First-principles data

| compound | space group | case | method | remark | e²qQ/h of ²⁷Al [MHz] | net spin within the atom's Voronoi cell [electrons] |
|---|---|---|---|---|---|---|
| aluminum nitride | - | substitutional Hg on the Al site, charge 0, spin 1/2, about C3v symmetry, nucleus: Al with 4 N at 1.87 to 1.89 Å, 1.89 Å from the atom with the most spin, mean of 3 alike | DD-PBE0 on HSE06 geometries | - | 4.70 | -0.002 |
| theta-alumina | C2/m, monoclinic | F–Mg complex (F_O–Mg_Al), charge -1, spin 1/2, on the O site with 3 Al at a mean 1.83 Å and the Al site with 6 O at a mean 1.93 Å, about C1 symmetry, nucleus: Al with 3 O at 1.77 to 1.80 Å and 1 F at 1.89 Å, with the most spin | DD-PBE0 on HSE06 geometries | this charge is never the stable one | 10.5 | 0.320 |
| HZO | Pc, monoclinic | Al–H complex (Al_Zr–H_i), polar orthorhombic phase, Hf and Zr in alternate (001) planes, charge +1, spin 1/2, about C1 symmetry, nucleus: Al with 5 O at 1.85 to 1.97 Å and 1 H at 2.13 Å, part of the defect, 2.52 Å from the atom with the most spin | DD-PBE0 on HSE06 geometries | a lower, rearranged state exists | 5.37 | 0.000 |
| 3C-SiC | F-43m | Al on Si's site next to C on Si's site, 3C polytype, charge 0, spin 1/2, about Cs symmetry, nucleus: Al with 4 C at 1.95 to 2.19 Å, part of the defect, 2.19 Å from the atom with the most spin | r²SCAN on HSE06 geometries | - | 15.4 | 0.045 |
| HfO2 | Pca21 | Al on Hf's site next to interstitial H, charge -1, spin 1/2, about C1 symmetry, nucleus: Al with 6 O at 1.87 to 2.04 Å, part of the defect, 3.9 Å from the atom with the most spin | DD-PBE0 on HSE06 geometries | this charge is never the stable one; the electron may be partly the host's own | 3.00 | 0.000 |
| β-gallium oxide | - | Al–Zn complex (Al_Ga–Zn_Ga), charge 0, spin 1/2, on the Ga site with 4 O at a mean 1.84 Å and the Ga site with 6 O at a mean 2.00 Å, about C1 symmetry, nucleus: Al with 6 O at 1.87 to 1.99 Å, part of the defect, 1.96 Å from the atom with the most spin | r²SCAN on HSE06 geometries | - | 2.45 | -0.006 |
| magnesium oxide | - | Al–Sc complex (Al_Mg–Sc_Mg), charge +1, spin 1/2, about C2v symmetry, nucleus: Al with 6 O at 1.93 to 1.99 Å, part of the defect, 3.02 Å from the atom with the most spin | PBEsol on HSE06 geometries | - | 1.95 | 0.015 |